amorphous InGaZnO4 of low density (4.75 g/cm³), Ga atom (bonded to 4 O; 3.25 Å from the defect) at an O vacancy holding two H (charge +2; as one H on metal and a hydroxyl; the missing O was bonded to 2 In, 1 Ga and 1 Zn; nearest metals Zn at 2.0 Å, Ga at 2.1 Å, In at 2.6 Å, In at 2.7 Å and Ga at 3.3 Å) by r2SCAN (remark: not checked against measurements; a learned potential made the glass; without the cell's charged background, about 0.2 eV higher per unit of positive charge; with the core hole its sign may differ) -> initial-state chemical shift of the Ga 1s binding energy from its mean in the defect-free film -0.14 eV, initial-state Ga 1s core-level binding energy shift relative to the same atom in the defect-free structure 0.10 eV